First-principles data

crystal & symmetry & system & functional & lowest-energy site to core center distance (q = -1) [Å] \\
\hline
zinc oxide & P6$_{3}$mc & Zn-site vacancy at the core of an a-type threading edge dislocation, Burgers vector 1/3⟨11-20⟩, line along [0001], glide plane (1-100), core structure: 8 ring, one defect per 10.4 Å of line & r2SCAN & 0.5 \\